At the r2SCAN level, the (111) facet of scandium copper germanide (ScCuGe) [F-43m, no. 216] shows a surface energy of 1.73 J/m2. According to r2SCAN, the (111) facet of silver gallium sulfide (AgGaS2) [I4/mcm, no. 140] (remark: perhaps lowered by a distortion) has a surface energy of 0.24 J/m2. At the r2SCAN level, the (010) facet of Sm-Mo-Fe compound SmMo2Fe10 [Immm, no. 71] shows a surface energy of 2.31 J/m2. At the r2SCAN level, the (102) facet of indium hafnium tantalum oxide (InHf2TaO8) [I-42m, no. 121] shows a surface energy of 1.54 J/m2. At the r2SCAN level, the (11-20) facet of Ti-Cu-Al compound Ti2Cu3Al [P63/mmc, no. 194] shows a surface energy of 2.03 J/m2. According to r2SCAN, the (100) surface of LiGaSiSe4 [I-4] has a surface energy of 0.42 J/m2. According to r2SCAN+rVV10, the (-111) surface of PdTe7O15 [P1] has a surface energy of 0.59 J/m2. At the PBEsol level, the (0001) facet of aluminum titanium molybdenum nitride (AlTiMo3N6) [P6322, no. 182] shows a surface energy of 1.94 J/m2. According to r2SCAN, the (110) surface of Sr2Os2O7 [Fd-3m] has a surface energy of 1.10 J/m2. According to r2SCAN, the (10-14) surface of FeRu2B [P63/mmc] has a surface energy of 2.77 J/m2. According to r2SCAN, the (001) facet of Li3YMn2Zr2N6 [Cm, no. 8] has a surface energy of 0.93 J/m2. According to r2SCAN, the (10-11) facet of iron tantalum oxide (Fe7Ta3O18) [P312, no. 149] has a surface energy of 1.07 J/m2.